crystal	space group	case	functional	remark	result
HfPd6Ag	P4/mmm	Au substituting for Pd (next to 4 Ag and 8 Pd), 1 in 24	r2SCAN+SOC	-	substitution energy -0.30 eV
Cd3Mg2Se2Te3	Imm2, #44	(100) slab, 6.7 Å film	r2SCAN+rVV10	doubtful: it includes the strain energy of another functional's geometry	surface energy 0.45 J/m2
Ag2Cu4Al	R3m	(11-20) surface, 5.5 Å film	r2SCAN	-	work function 4.17 eV
MgPdPt4Sb	P4/mmm, #123	V_Pt^{0} defect, 28-atom cell, from the pure elements	PET-OMAD-S (machine-learned potential)	-	formation energy 1.44 eV